Computed values

r²SCAN predicts that amorphous Zr63Ti37 (remark: a learned potential made the glass; some cells are partly ordered) has a 300 K resistivity by the Kubo-Greenwood (KG) method of 159 μΩ-cm. r²SCAN gives amorphous Zr50N40Ta10 (remark: a learned potential made the glass; some cells are partly ordered) a 300 K resistivity by the Kubo-Greenwood (KG) method of 291 μΩ-cm. r²SCAN predicts that Nb–Si amorphous alloy (70 at.% Nb and 30 at.% Si) (remark: a learned potential made the glass) has a 300 K resistivity by the Kubo-Greenwood (KG) method of 172 μΩ-cm. r²SCAN predicts that amorphous Ni61Ta29Si10 (remark: a learned potential made the glass) has a 300 K resistivity by the Kubo-Greenwood (KG) method of 180 μΩ-cm. r²SCAN predicts that Zr₀.₇₉Si₀.₂₁ amorphous alloy (remark: a learned potential made the glass) has a 300 K resistivity by the Kubo-Greenwood (KG) method of 179 μΩ-cm. r²SCAN predicts that amorphous Cu70Zr18Si12 (remark: a learned potential made the glass) has a 300 K resistivity by the Kubo-Greenwood (KG) method of 162 μΩ-cm. r²SCAN predicts that amorphous W74N21Al5 (remark: a learned potential made the glass) has a 300 K resistivity by the Kubo-Greenwood (KG) method of 187 μΩ-cm.